| Formula | Symmetry | Case | Theory | Remark | Result |
|---|---|---|---|---|---|
| Mg3Zn5S5Se3 | Pm | In substituting for Zn (site 4 of 5), 1 in 10 | r²SCAN | - | substitution energy 1.81 eV |
| CrB-type yttrium monosilicide | Cmcm | Pt(Y) defect, 12.5% Pt doping | HISS | - | density of states within about 0.4 eV of the Fermi level 0.369 states/eV per atom |
| PtPdCu6 | P4/mmm | neutral Pt vacancy, 32-atom cell | HSE06 | - | density of states within about 0.4 eV of the Fermi level 0.245 states/eV per atom |
| Au2PtMg3 | P4/mmm | (110) surface, 4.5 Å thick | HSE06 | doubtful | density of states within about 0.2 eV of the Fermi level 0.419 states/eV per atom |